[RPBE on rescaled PBEsol geometries] Al3Sc, (111) surface, L12 structure, unreconstructed (remark: not checked against measurements): E_vac − EF = 4.20 eV
[LDA on rescaled PBEsol geometries] Pb in Fm-3m, (9 -1 1) surface plane, stepped surface with (100) terraces, unreconstructed (remark: not checked against measurements): E_vac − EF = 4.08 eV
[r2SCAN+rVV10//rev-vdW-DF2] RhSi (101) surface in Pnma, outer planes as cut: Si/Si/Si/Si at depths of 0.0/0.5/1.6/2.0 Å, axes: 5.6 × 3.1 × 6.4 Å (remark: not checked against measurements; the surface reconstructs far from this termination): E_vac − EF = 4.90 eV
[r2SCAN+rVV10] a free sheet of graphene: E_vac − EF = 4.27 eV
[r2SCAN+rVV10 on rescaled PBEsol geometries] RuAl (110) surface in Pm-3m, assuming the surface does not reconstruct (remark: not checked against measurements): E_vac − EF = 4.83 eV
[optB88-vdW//rev-vdW-DF2] PtSi (110) surface in Pnma, outer planes as cut: Pt2/Si/Si/Pt at depths of 0.0/0.6/1.0/1.5 Å, axes: 5.7 × 3.6 × 6.0 Å (remark: not checked against measurements): E_vac − EF = 5.15 eV [experiment: PtSi (Pnma): work function 5.4 eV (approximate mid-value of reported values)]
[r2SCAN+rVV10 on rescaled PBEsol geometries] Mo (310) surface in Im-3m, stepped surface with (110) terraces, unreconstructed (remark: not checked against measurements): E_vac − EF = 3.96 eV [experiment: work function 4.13 eV ((310) face, relative to emitter average, field emission)]
[RPBE on rescaled PBEsol geometries] Ru (20-21) surface in P63/mmc, miscut from (10-11), no reconstruction, short first interlayer spacing on the terrace, second-lowest-energy step-edge termination (PBEsol), minimum coordination number 6 at Ru (remark: not checked against measurements): E_vac − EF = 4.32 eV [experiment: Ru (hexagonal close packed, P63/mmc): work function 4.71 eV]
[RPBE] 2-ML-thick Mo film grown pseudomorphically on Ta(110) (remark: the added element's arrangement is assumed): E_vac − EF = 4.22 eV
[RPBE on rescaled PBEsol geometries] Rh (775) surface in Fm-3m, stepped surface with (111) terraces, unreconstructed (remark: not checked against measurements): E_vac − EF = 4.79 eV [experiment: Rh (Fm-3m): work function 4.65 eV]
[RPBE//rev-vdW-DF2] TiSi (210) surface in Pnma, outer planes as cut: Ti2/Ti2/Si2/Si2 at depths of 0.0/0.5/0.6/2.3 Å, axes: 6.5 × 3.6 × 5.0 Å (remark: not checked against measurements): E_vac − EF = 3.33 eV
[r2SCAN+rVV10 on rescaled PBEsol geometries] Al (335) surface in Fm-3m, stepped surface with (111) terraces, unreconstructed (remark: not checked against measurements): E_vac − EF = 4.26 eV [experiment: Al (Fm-3m): work function 4.28 eV (clean metal electrode)]
[RPBE] 1/4 ML N on Ir(111) (remark: the added element's arrangement is assumed): E_vac − EF = 5.55 eV
[RPBE//rev-vdW-DF2] NiSi in Pnma, (001) surface, outer planes as cut: Si/Ni/Ni/Si at depths of 0.0/0.6/1.3/1.9 Å, axes: 5.2 × 3.4 × 5.6 Å (remark: not checked against measurements): E_vac − EF = 4.42 eV [experiment: NiSi (Pnma): work function 4.84 eV]
[DFT (PBEsol)] W(110) with Mn in a quarter of its top layer (remark: the added element's arrangement is assumed): E_vac − EF = 4.80 eV
[optB88-vdW//rev-vdW-DF2] MoSi2 (100) surface in I4/mmm, axes: 3.2 × 3.2 × 7.9 Å (remark: not checked against measurements): E_vac − EF = 5.00 eV [experiment: MoSi2 (I4/mmm): work function 4.73 eV]
[r2SCAN+rVV10] θ-TaN(0001), with a full layer of NH in the places of the next N (remark: the program warned about an electronic state; the slab's magnetism may be an artefact; an idealized termination): E_vac − EF = 2.89 eV
[RPBE//rev-vdW-DF2] PtAl2 (100) surface in Fm-3m, outer planes as cut: Al2/Pt/Al2/Pt at depths of 0.0/1.5/3.0/4.4 Å (remark: not checked against measurements): E_vac − EF = 3.90 eV
[LDA on rescaled PBEsol geometries] TiN in Fm-3m, (5 -1 1) surface plane, unreconstructed, vicinal to (100), most stable step-edge termination (PBEsol, mid-range chemical potentials), lowest-coordinated atom 3-fold N, excess of 0.5 N atoms per period relative to bulk plus terraces (remark: not checked against measurements): E_vac − EF = 4.28 eV
[RPBE] Ir-substituted Cu(100) with 25% Ir in the first atomic layer (remark: the added element's arrangement is assumed): E_vac − EF = 4.75 eV
[RPBE//rev-vdW-DF2] VSi2 (10-10) surface in P6222, outer planes as cut: V2/Si/Si2/V at depths of 0.0/0.7/1.3/2.0 Å (remark: not checked against measurements): E_vac − EF = 3.58 eV [experiment: VSi2 (P6222): work function 3.2 eV (298 K)]
[DFT (PBEsol)] NiSi2 (223) surface, fluorite structure, unreconstructed, terrace ending in a whole Si-Ni-Si layer, vicinal to (111), lowest-energy edge termination in PBEsol at midway chemical potentials, whose least coordinated atom is Si with 5 neighbours, stoichiometric (remark: not checked against measurements): E_vac − EF = 4.77 eV
[RPBE//rev-vdW-DF2] Pt2Si in I4/mmm, (101) surface, outer planes as cut: Pt/Si/Pt/Pt at depths of 0.0/0.8/1.7/3.3 Å, axes: 4.0 × 4.0 × 6.0 Å (remark: not checked against measurements): E_vac − EF = 4.81 eV [experiment: Pt2Si (I4/mmm): work function 5.6 eV]
[r2SCAN+rVV10//rev-vdW-DF2] VAl3 (103) surface in I4/mmm, outer planes as cut: Al/Al/Al/V at depths of 0.0/0.6/1.1/1.7 Å, axes: 3.8 × 3.8 × 8.3 Å (remark: not checked against measurements): E_vac − EF = 3.91 eV